First-principles data

| crystal | space group | theory | result |
|---|---|---|---|
| Sr2In2Sn | C2/m | r²SCAN | interband ε2 (3 eV) 13; interband ε2 (5 eV) 5.3 |
| YVB4 | Pbam | r²SCAN | interband ε2 (3 eV) 12; interband ε2 (5 eV) 10 |
| LaCoNi | P-6m2 | r²SCAN | interband ε2 (3 eV) 14; interband ε2 (5 eV) 5.4 |
| CoPd2 | Immm | r²SCAN | interband ε2 (0.5 eV) 38; interband ε2 (0.75 eV) 32; interband ε2 (1 eV) 38; interband ε2 (1.25 eV) 32; interband ε2 (1.5 eV) 33; interband ε2 (2 eV) 25 |
| SrAu8Al4 | I4/mmm | r²SCAN | interband ε2 (0.5 eV) 128; interband ε2 (0.75 eV) 57; interband ε2 (1 eV) 46; interband ε2 (1.25 eV) 36; interband ε2 (1.5 eV) 22; interband ε2 (2 eV) 14 |
| ZrAuGa | P-6m2 | r²SCAN | interband ε2 (0.5 eV) 0.25; interband ε2 (0.75 eV) 11; interband ε2 (1 eV) 33; interband ε2 (1.25 eV) 22; interband ε2 (1.5 eV) 21; interband ε2 (2 eV) 26 |
| TaNi2B2 | I4/mmm | r²SCAN | interband ε2 (0.5 eV) 73; interband ε2 (0.75 eV) 40; interband ε2 (1 eV) 28; interband ε2 (1.25 eV) 21; interband ε2 (1.5 eV) 18; interband ε2 (2 eV) 19 |
| Y2SnS | R3m | r²SCAN | interband ε2 (3 eV) 9.4; interband ε2 (5 eV) 6.5 |
| Y2Au3Ga6 | P-62m | r²SCAN | interband ε2 (0.5 eV) 50; interband ε2 (0.75 eV) 48; interband ε2 (1 eV) 39; interband ε2 (1.25 eV) 25; interband ε2 (1.5 eV) 18; interband ε2 (2 eV) 22 |
| La2YZrAs4 | P2/m | r²SCAN+rVV10 | interband ε2 (0.5 eV) 2.3; interband ε2 (0.75 eV) 1.2; interband ε2 (1 eV) 0.99; interband ε2 (1.25 eV) 5.5; interband ε2 (1.5 eV) 6.7; interband ε2 (2 eV) 11 |
| Ti2NiZn3 | P6/mmm | r²SCAN | interband ε2 (0.5 eV) 50; interband ε2 (0.75 eV) 42; interband ε2 (1 eV) 38; interband ε2 (1.25 eV) 33; interband ε2 (1.5 eV) 29; interband ε2 (2 eV) 20 |
| Ac2MnScO6 | P4/mmm | r²SCAN+U | interband ε2 (0.5 eV) 1.8; interband ε2 (0.75 eV) 2.0; interband ε2 (1 eV) 1.6; interband ε2 (1.25 eV) 1.1; interband ε2 (1.5 eV) 0.73; interband ε2 (2 eV) 0.24 |
| Mg9In2Ga | P4/mmm | r²SCAN | interband ε2 (3 eV) 6.8; interband ε2 (5 eV) 1.1 |
| FePd3 | P63/mmc | r²SCAN | interband ε2 (0.5 eV) 41; interband ε2 (0.75 eV) 38; interband ε2 (1 eV) 44; interband ε2 (1.25 eV) 40; interband ε2 (1.5 eV) 41; interband ε2 (2 eV) 33 |
| Sc4GaC2Bi | P-6m2 | r²SCAN | interband ε2 (0.5 eV) 6.9; interband ε2 (0.75 eV) 30; interband ε2 (1 eV) 24; interband ε2 (1.25 eV) 21; interband ε2 (1.5 eV) 14; interband ε2 (2 eV) 15 |
| PdAsS | Pmn2_1 | r²SCAN | interband ε2 (0.5 eV) 23; interband ε2 (0.75 eV) 31; interband ε2 (1 eV) 16; interband ε2 (1.25 eV) 14; interband ε2 (1.5 eV) 13; interband ε2 (2 eV) 12 |
| CrRh2O6 | P42/mnm | r²SCAN | interband ε2 (3 eV) 9.6; interband ε2 (5 eV) 8.3 |
| HfAg2Zn3 | P4/mmm | r²SCAN | interband ε2 (0.5 eV) 81; interband ε2 (0.75 eV) 60; interband ε2 (1 eV) 58; interband ε2 (1.25 eV) 40; interband ε2 (1.5 eV) 24; interband ε2 (2 eV) 10 |
| SrYSb | I4/mmm | r²SCAN+rVV10 | interband ε2 (3 eV) 10; interband ε2 (5 eV) 7.4 |
| Ru4Rh2Pt3 | C2/m | r²SCAN | interband ε2 (3 eV) 18; interband ε2 (5 eV) 4.8 |
| YCuZn4 | Pmma | r²SCAN | interband ε2 (3 eV) 16; interband ε2 (5 eV) 6.0 |
| Sr2NiIrGe2 | Ibam | r²SCAN+rVV10 | interband ε2 (3 eV) 8.0; interband ε2 (5 eV) 4.5 |
| BaSrLa2Se4 | P2/m | r²SCAN+rVV10 | interband ε2 (3 eV) 0.52; interband ε2 (5 eV) 6.7 |
| TlCu3Te3 | R-3 | r²SCAN+rVV10 | interband ε2 (0.5 eV) 51; interband ε2 (0.75 eV) 28; interband ε2 (1 eV) 14; interband ε2 (1.25 eV) 8.0; interband ε2 (1.5 eV) 4.7; interband ε2 (2 eV) 3.0 |